trigonal ScInN [No. 164] by r2SCAN => net moment 0.00 μB per atom